At the PBE0-D3(BJ)/SMD//B3LYP-D4 level, Ga–Sb bond cleavage in GaCl₂(H₂O)-SbH₂ (a cluster model of GaSb) by H₃PO₄ in aqueous solution (explicit solvation by 3 further H2O, 1 mol dm⁻³ etchant, mechanism in which the metal first coordinates the new ligand) (remark: this method missed its lab check; the metal has fewer neighbors than in many solids, so may react far more easily than its film; the metal may hold too few waters; ωB97M-V's barriers on metals are below measured ones) shows a free energy of activation ΔG_act (25 °C, max. rise from reactants or any prior minimum) of 82.9 kJ/mol and a log10 of the per-bond transition state theory rate in s⁻¹ at 25 °C in 1 M etchant of -1.7. According to r2SCAN-D4/SMD//B3LYP-D4, the aqueous cleavage of the Ge-Si bond of GeH(SiH3)2-SiH3 (a cluster model of SiGe) by acid hydrolysis with H3O⁺ (3 further explicit waters, etchant at 1 mol/L, direct path with no adduct) (remark: this method missed its lab check; ωB97M-V's barriers for Ge and SiGe are far above those from measured etch rates) has a free energy of activation ΔG_act (25 °C, max. rise from reactants or any prior minimum) of 196.1 kJ/mol and a log10 of the per-bond transition state theory rate in s⁻¹ at 25 °C in 1 M etchant of -21.6. According to ωB97M-V/SMD//B3LYP-D4, the Si–H bond of SiH₂(CH₃)–H, a cluster model of hydrogen-rich SiC or SiCO, cleaved by OH⁻ in water (microsolvated by 3 extra waters, 1 mol/L etchant, associative route, not the most favorable path found) (remark: this method missed its lab check) has a free energy of activation ΔG_act (25 °C, max. rise from reactants or any prior minimum) of 80.5 kJ/mol. At the ωB97M-V/C-PCM//B3LYP-D4 level, Si-Si scission by HF₂⁻(aq) (Si model cluster: SiH₂(SiH₃)-SiH₃) (with 6 extra explicit water molecules and 1 M etchant, via an associative route) (remark: this method missed its lab check; rough, as its top isn't a saddle) shows a free energy of activation ΔG_act (25 °C, max. rise from reactants or any prior minimum) of 112.4 kJ/mol and a log10 of the per-bond transition state theory rate in s⁻¹ at 25 °C in 1 M etchant of -6.9. At the PBE0-D3(BJ)/SMD//B3LYP-D4 level, W–O bond cleavage in WO₂(OH)-OWO₂OH (a cluster model of WO₃) by H₃PO₄ in aqueous solution (explicit solvation +1 H₂O, etchant 1 mol·L⁻¹, initial binding of the incoming group at the metal) (remark: this method missed its lab check; the metal has fewer neighbors than in many solids, so may react far more easily than its film; the metal may hold too few waters; ωB97M-V's barriers on metals are below measured ones; forms with a further bridge, which can be much lower, were left out) shows a free energy of activation ΔG_act (25 °C, max. rise from reactants or any prior minimum) of 35.5 kJ/mol and a log10 of the per-bond transition state theory rate in s⁻¹ at 25 °C in 1 M etchant of 6.6. According to ωB97M-V/C-PCM//B3LYP-D4, the aqueous cleavage of the Si-N bond of SiH(OH)2-NHSiH3 (a cluster model of silicon nitride) by H3PO4 with H3O⁺ (3 further explicit waters, etchant at 1 mol/L, its parts already together, associative path) (remark: this method missed its lab check; ωB97M-V's Si-N barriers are far below those from measured etch rates) has a free energy of activation ΔG_act (25 °C, max. rise from reactants or any prior minimum) of 21.9 kJ/mol and a log10 of the Eyring rate constant per bond (s⁻¹) at 25 °C and 1 M preassociated etchant of 9.0. According to PBE0-D3(BJ)/SMD//B3LYP-D4, the breaking of the Si-Ge bond in a cluster model of SiGe, SiH₂(GeH₃)-GeH₃, on reaction with F⁻ in the aqueous phase (etchant 1 mol dm⁻³, 1 additional explicit solvent water, associative mechanism) (remark: this method missed its lab check; with so few waters the barrier may be far off; ωB97M-V's barriers for Ge and SiGe are far above those from measured etch rates) has a free energy of activation ΔG_act (25 °C, max. rise from reactants or any prior minimum) of 48.7 kJ/mol and a log10 of the per-bond transition state theory rate in s⁻¹ at 25 °C in 1 M etchant of 4.3. At the LC-ωPBE-D3(BJ)/SMD//B3LYP-D4 level, the aqueous cleavage of the Ge-O bond of Ge(OGeH3)(OH)2-OGeH3 (a cluster model of GeO2) by H3PO4 (3 further explicit waters, etchant at 1 mol/L, associative path) (remark: this method missed its lab check) shows a free energy of activation ΔG_act (25 °C, max. rise from reactants or any prior minimum) of 33.8 kJ/mol and a log10 of the per-bond transition state theory rate in s⁻¹ at 25 °C in 1 M etchant of 6.9. At the r2SCAN-D4/SMD//B3LYP-D4 level, the silicon nitride wet-etch step in which H2O cleaves the Si-N bond of the model cluster Si(NH₂)₃-NH₂ in aqueous solution (associative reaction in pure water with 2 more waters included explicitly, alternative to the lowest route found) (remark: this method missed its lab check; ωB97M-V's Si-N barriers are far below those from measured etch rates) shows a free energy of activation ΔG_act (25 °C, max. rise from reactants or any prior minimum) of 68.2 kJ/mol. At the LC-ωPBE-D3(BJ)/SMD//B3LYP-D4 level, acid attack by aqueous H₃O⁺ on the silicon nitride model cluster Si(NH₂)₂(OH)-NHSiH₃ with hydrolysis of its Si–N bond (with 1 additional explicit H₂O, etchant 1 mol/L, alternative associative mechanism, not the lowest-barrier path found) (remark: this method missed its lab check; with so few waters the barrier may be far off; ωB97M-V's Si-N barriers are far below those from measured etch rates) shows a free energy of activation ΔG_act (25 °C, max. rise from reactants or any prior minimum) of 97.6 kJ/mol. At the PBE0-D3(BJ)/SMD//B3LYP-D4 level, the aqueous cleavage of the Si-Sb bond of SiF3-SbH2 (a cluster model of antimony-doped silicon) by F⁻ (microsolvated by 3 extra waters, 1 mol/L etchant, associative route, not the most favorable path found) (remark: this method missed its lab check; rough, as a constrained structure stands in for a saddle) shows a free energy of activation ΔG_act (25 °C, max. rise from reactants or any prior minimum) of 39.8 kJ/mol. According to r2SCAN-D4/SMD//B3LYP-D4, Si-Si scission by OH⁻(aq) (Si model cluster: SiH(SiH₃)F-SiH₃) (microsolvated by 3 extra waters, 1 mol/L etchant, associative route, not the most favorable path found) (remark: this method missed its lab check) has a free energy of activation ΔG_act (25 °C, max. rise from reactants or any prior minimum) of 29.9 kJ/mol.